Computed values

With ωB97M-V//ωB97X-D3(BJ), we obtain for the gas-phase reaction Si(CH3)3(NHSi(CH3)3) + cyclo[OSiH2OSiH2OSiH2OSiH2] → Si(CH3)3(NHSiH2OSiH2OSiH2OSiH2OSi(CH3)3) (second reactant: a molecular model of a siloxane ring of four Si; surface modeled: silica) (remark: not checked against measurements) a Δ<sub>r</sub>H(298 K) of -40.3 kJ/mol, a ΔG<sub>r</sub> at 1 bar and 100 °C of 25.2 kJ/mol, a ΔG<sub>r</sub> at 1 bar and 200 °C of 44.5 kJ/mol, a ΔG<sub>r</sub> at 1 bar and 300 °C of 63.8 kJ/mol and a ΔG<sub>r</sub> at 1 bar and 400 °C of 83.2 kJ/mol. With r2SCAN+rVV10, we obtain for the reaction Hf(OtBu)4 → C16H35HfO4* + H* (by C-H scission; Hf(OtBu)4 = tetrakis(tert-butoxo)hafnium) at a full inhibitor layer of ethanol (bound by EtOH → C2H5O* + ½ H2; 6.7 per nm²), less one molecule per cell, on bare tungsten(110) (1.48 nm² cell) (remark: an unconfirmed saddle; the inhibitors move aside, over an unknown barrier; the reference layer relaxed to a lower form) a C–H distance of the forming or breaking bond in the activated complex of 1.57 Å, a H–W distance of the forming or breaking bond in the activated complex of 1.83 Å and a C–W distance of the forming or breaking bond in the activated complex of 2.44 Å. With r2SCAN+rVV10, we obtain for the etch step (*Ge)GeCl3 + Cl(g) → *Ge• + GeCl4(g) (Cl• breaking the last Ge-Ge back bond; once the site has reacted with 2 Cl2) on Ge(100)-(2×1) surface with every surface dimer terminated by one Cl per atom (1.28 nm² cell) (remark: not checked against measurements; includes the strain of a crowded layer; without the halogen atom's spin-orbit coupling) a pre-reaction adsorption energy, negative for a bound state of -0.33 eV, a reaction energy from the separated reactants to the separated products of -3.18 eV and a ΔE from separated reactants to adsorbed products, prior to desorption of -3.52 eV. Calculations on perovskite SrZrO3 ((001) film at -1% biaxial strain, space group P21/m) with r2SCAN+rVV10 (remark: not checked against measurements) yield a mean strontium–ligand distance of 2.652 Å, a smallest nearest-neighbor distance around Sr of 2.485 Å, an effective coordination number of Sr of 7.7, a greatest distance of any Sr atom from its ideal site of 0.19 Å, a mean zirconium–ligand distance of 2.090 Å and a smallest nearest-neighbor distance around Zr of 2.081 Å. With HISS, we obtain for a Ta dopant on a Hf site (TaHf) in o-hafnium dioxide (Pca2<sub>1</sub>) (net spin 1 μB at charge 0 and 2 μB at charge -1) (remark: such values missed their lab check) a vertical PL energy, conduction band electron captured by the defect at q = 0 of 0.23 eV, a vertical optical transition energy for electron ionization at q = -1 of 2.12 eV, a vertical luminescence energy for valence-band hole capture, initial defect charge -1 of 4.85 eV and a vertical optical ionization energy, hole to the valence band, initial charge state 0 of 6.74 eV. With rev-vdW-DF2, we obtain for IrH(PF<sub>3</sub>)<sub>3</sub> adsorbed on CO-precovered Ir(111) with 5.6 CO per nm² (1.61 nm² cell) a net Bader charge of the adsorbate of 0.04 e, an adsorption-induced work function change of -0.07 eV and a harmonic ν<sub>max</sub> of the adsorbate of 1425 cm^-1. With B3LYP-D4/C-PCM, we obtain for the intermediate in the aqueous cleavage of the Zr-N bond of Zr(OH)3-NH2 (a cluster model of the oxidised surface of a nitride of Zr) by HCl (3 further explicit waters, etchant at 1 mol/L, its parts already together, a path on which the metal first binds the new group; at this point: with the bond whole and a new group other than water on the metal) a Zr–N_LG distance (LG: leaving group) of 2.394 Å, a Zr–Cl bond distance (new bond) of 2.579 Å and a bond angle between the newly attached and departing groups of 81 °. With r2SCAN ΔSCF on HSE06 geometries, we obtain for an O atom (bonded to 1 H at 0.98 Å and 3 Zn at 2.00 to 2.09 Å; bonded to the added H; 5.3 Å into the amorphous InGaZn4O7 from the interface) at Sn on Zn's site with added H (charge +3; 3.3 Å into the amorphous InGaZn4O7 from the interface) in a stack of amorphous Al<sub>2</sub>O<sub>3</sub> on an amorphous InGaZn<sub>4</sub>O<sub>7</sub> substrate (remark: atoms' shifts narrowly missed their lab check; one small model of the interface) an O 1s core-level shift (CLS) referenced to the same atom in the defect-free cell of 2.38 eV.